{"compound": "ZrV3Ru4", "space_group": "P4/mmm", "method": "MACE-MPA-0 (machine-learned potential)", "elastic constant C44 [GPa]": 36.72, "Poisson's ratio (Hill average)": 0.368, "longitudinal speed of sound in a polycrystal [km/s]": 5.036, "transverse speed of sound in a polycrystal [km/s]": 2.304, "elastic Debye temperature [K]": 314.8}
{"compound": "YHBrI", "space_group": "P6_3mc", "system": "+1% uniaxial strain along [0001]", "method": "PET-OMAD-S+D3(BJ) (machine-learned potential)", "lowest optical phonon at the zone centre (negative if imaginary) [cm⁻¹]": 21.44}
{"compound": "Cu3AsSe4", "space_group": "P-43m", "method": "r²SCAN", "formation energy [eV/atom]": -0.19, "experiment": "Cu3AsSe4 (I-42m): formation enthalpy -157.2 kJ/mol (298 K, EMF)"}
{"compound": "Mo2Si", "space_group": "P-31m", "method": "TM", "formation energy [eV/atom]": 0.30}
{"compound": "GeSi5", "space_group": "I-4m2", "system": "-2.4% uniaxial strain along [001]", "method": "Tersoff (force field)", "energy relative to the unstrained cell [meV/atom]": 3.485, "uniaxial stress, positive in tension [GPa]": -2.239}
{"compound": "CoAuSn4", "space_group": "P4/mmm", "method": "LAK", "formation energy [eV/atom]": 0.19}
{"compound": "KZrF5", "space_group": "Immm", "system": "-1.5% biaxial strain in the (001) plane, other dimensions held", "method": "LDA", "theoretical smallest direct gap [eV]": 6.030}
{"compound": "NaAlSe2", "space_group": "C2/c", "system": "+0.8% biaxial strain in the (001) plane", "method": "PET-OMat-S+D3(BJ) (machine-learned potential)", "remark": "doubtful: it relaxed to a cell whose proportions differ from the given one's by over 8%", "energy relative to the unstrained cell [meV/atom]": 0.541, "mean in-plane stress, positive in tension [GPa]": 0.460}